{"compound": "Pt-Cu-Al compound Pt2CuAl6", "space_group": "#164", "method": "hybrid DFT (HSE06)", "formation energy per atom [eV per atom]": -0.73}
{"compound": "tin platinum selenide (SnPt2Se6)", "space_group": "#148", "method": "rSCAN", "remark": "doubtful: it includes the strain energy of another functional's geometry", "formation energy per atom [eV per atom]": -0.46}
{"compound": "BaSrAuAg", "space_group": "F-43m", "method": "DFT-PBEsol", "formation energy per atom [eV per atom]": -0.43}
{"compound": "Pt2Mo-type VNi2", "space_group": "Immm", "method": "DFT (r2SCAN)", "formation energy per atom [eV per atom]": -0.23}
{"compound": "GeSn2S2Se4", "space_group": "#156", "method": "rSCAN", "remark": "doubtful: it includes the strain energy of another functional's geometry", "formation energy per atom [eV per atom]": -0.34}
{"compound": "cadmium aluminum indium oxide (CdAlInO4)", "space_group": "#74", "method": "DFT-PBEsol", "formation energy per atom [eV per atom]": -1.97}
{"compound": "lutetium tantalum oxide (LuTaO4)", "space_group": "#119", "method": "hybrid DFT (HSE06)", "formation energy per atom [eV per atom]": -3.31}
{"compound": "Li6NBr3", "space_group": "#164", "method": "DFT (r2SCAN)", "formation energy per atom [eV per atom]": -1.31}